Simulation summary

Q: What does rev-vdW-DF2 give for Mo(N(CH3)2)2 adsorbed on Si-terminated tetragonal MoSi2(112) precovered with 14.5 Si per nm² (cell cross-section 1.65 nm^2) (remark: this method missed its lab check on clean surfaces; the surface itself rearranges; the search may have missed a lower arrangement of the layer; the clean surface's cell may differ in width)?
A: The ΔE<sub>ads</sub> relative to the clean surface (positive = weaker adsorption) is 1.45 eV.